Computed values

hydroxylated monoclinic ZrO2(-111) surface (4.5 bridging OH/nm²), surface Zr atom (bonded to 8 O; 1.9 Å below the adsorbate-free surface's top heavy atom) beside intact adsorbed BCl3, coverage 0.75 per nm² / r²SCAN ΔSCF on r²SCAN+rVV10 geometries (remark: its lab check passed, but had no case like this; its calibration, in a metal, may not carry over; a bond of the surface opens; less sure for a transition metal in a compound) / Zr 3d5/2 binding energy (referenced to the vacuum level of the adsorbate-free surface, calibrated to one measured line): 186.31 eV